Simulation summary

Calculations on a S-for-O substitution in hafnium zirconium oxide Hf3ZrO (Pm-3m) (1/8 substitution) with PBEsol yield a substitution energy of 3.0 eV.
With rSCAN, we obtain for a neutral Mg-on-Ge antisite defect in antifluorite dimagnesium germanide (Ge-rich case, periodic cell with 24 atoms) a formation energy of 3.6 eV.
Calculations on a 2D sheet of MgTeMoO6 (P2_12_12) (N = 2 layers) with r²SCAN yield an electron effective mass of 1.16 electron masses.
Calculations on Ti3Si5C8 (Pm) with HSE06 yield a computed widest gap near the Fermi level of 1.865 eV and a computed gap between filled and empty levels of 1.865 eV.